Calculated properties

| Formula | Space group | Case | expt. | Theory | Remark | Result |
|---|---|---|---|---|---|---|
| MnCoNiZn | F-43m | - | - | r²SCAN | - | volumetric mass density 8.436 g/cm3; average distance from each atom to its closest neighbor 2.478 Å; lattice parameter a 5.722 Å; Zn-site bond length averaged over the 8 nearest neighbours 2.478 Å |
| AsVO4 | I41/amd | - | - | r²SCAN | - | volumetric mass density 4.407 g/cm3; average distance from each atom to its closest neighbor 1.782 Å; lattice parameter a 6.748 Å; c lattice constant 6.283 Å; As-site bond length averaged over the 8 nearest neighbours 2.272 Å |
| Mg4PdTl | I422 | - | - | r²SCAN | - | volumetric mass density 5.346 g/cm3; average distance from each atom to its closest neighbor 2.844 Å; lattice parameter a 6.792 Å; c lattice constant 5.494 Å; Tl-site bond length averaged over the 10 nearest neighbours 2.863 Å |
| Na3WO3F3 | R3 | - | - | PBEsol | - | volumetric mass density 4.444 g/cm3; average distance from each atom to its closest neighbor 2.031 Å; lattice parameter a 5.616 Å; c lattice constant 14.68 Å; Na-site bond length averaged over the 6 nearest neighbours 2.361 Å |
| RuNiGaSi | Pmmm | - | - | r²SCAN | - | volumetric mass density 8.704 g/cm3; average distance from each atom to its closest neighbor 2.493 Å; lattice parameter a 2.919 Å; b-axis length 4.042 Å; c lattice constant 4.165 Å; Si-site bond length averaged over the 8 nearest neighbours 2.518 Å |
| TiMoTe4 | Pmmn | - | - | r2SCAN+rVV10 | - | volumetric mass density 6.854 g/cm3; average distance from each atom to its closest neighbor 2.737 Å; lattice parameter a 3.617 Å; b-axis length 13.75 Å; c lattice constant 6.373 Å; Ti-site bond length averaged over the 6 nearest neighbours 2.761 Å |
| zinc-blende GaSb | F-43m | -2% biaxial strain in the (001) plane | unstrained GaSb (F-43m): density = 5.619 g/cm³ (single crystal, 293 K) | r²SCAN | - | volumetric mass density 5.649 g/cm3; average distance from each atom to its closest neighbor 2.635 Å; shortest Ga–neighbor distance in the first coordination shell 2.635 Å; longest Ga bond length in the first coordination shell 2.635 Å; lattice strain Δd/d0 of the (001) planes 1.683 % |
| Sc2CrN3 | I4/mmm | - | - | r²SCAN | not the ground state | volumetric mass density 4.799 g/cm3; average distance from each atom to its closest neighbor 2.128 Å; lattice parameter a 3.114 Å; c lattice constant 13.13 Å; Cr-site bond length averaged over the 6 nearest neighbours 2.175 Å |
| CaGe2Al2 | P4/nmm | - | - | r²SCAN | - | volumetric mass density 3.783 g/cm3; average distance from each atom to its closest neighbor 2.693 Å; lattice parameter a 4.664 Å; c lattice constant 9.658 Å; mean radius of the first coordination shell around the germanium site 2.595 Å |
| PtNi2Si3 | P4/mmm | - | - | r²SCAN | - | volumetric mass density 9.104 g/cm3; average distance from each atom to its closest neighbor 2.467 Å; lattice parameter a 2.835 Å; c lattice constant 9.000 Å; mean radius of the first coordination shell around the silicon site 2.632 Å |
| In2ScAl2N5 | R3m | - | - | r²SCAN | - | volumetric mass density 4.999 g/cm3; average distance from each atom to its closest neighbor 1.979 Å; lattice parameter a 3.336 Å; c lattice constant 41.22 Å; Sc-site bond length averaged over the 4 nearest neighbours 2.075 Å |
| NbW3VC5 | P3m1 | - | - | r²SCAN | - | volumetric mass density 12.05 g/cm3; average distance from each atom to its closest neighbor 2.173 Å; lattice parameter a 2.927 Å; c lattice constant 14.04 Å; V-site bond length averaged over the 6 nearest neighbours 2.142 Å |
| NbW2Pt3 | P4/mmm | - | - | r²SCAN | - | volumetric mass density 18.61 g/cm3; average distance from each atom to its closest neighbor 2.744 Å; lattice parameter a 2.744 Å; c lattice constant 12.40 Å; Pt-site bond length averaged over the 12 nearest neighbours 2.804 Å |
| ZnPb2SnTe4 | P2/m | - | - | r²SCAN | - | volumetric mass density 7.377 g/cm3; average distance from each atom to its closest neighbor 3.067 Å; lattice parameter a 7.661 Å; b-axis length 4.441 Å; c lattice constant 7.770 Å; conventional-cell β 109.2 ° |
| YNbO4 | Cmmm | - | YNbO4 (C2/c): density = 5.52 g/cm³ | HSE06 | - | volumetric mass density 5.188 g/cm3; average distance from each atom to its closest neighbor 2.012 Å; lattice parameter a 6.879 Å; b-axis length 7.111 Å; c lattice constant 3.217 Å; Y-site bond length averaged over the 6 nearest neighbours 2.238 Å |
| Hf2V2C3N | Pmmm | - | - | r²SCAN | - | volumetric mass density 9.791 g/cm3; average distance from each atom to its closest neighbor 2.150 Å; lattice parameter a 3.157 Å; b-axis length 4.328 Å; c lattice constant 6.316 Å; V-site bond length averaged over the 6 nearest neighbours 2.214 Å |